Computed values

Compound; Symmetry; Case; Theory; Remark; Density of states within about 0.2 eV of the Fermi level [states/eV per atom]
Mg2RhSi; P63/mmc; (10-10) surface, 10.8 Å film; r2SCAN; doubtful; 0.376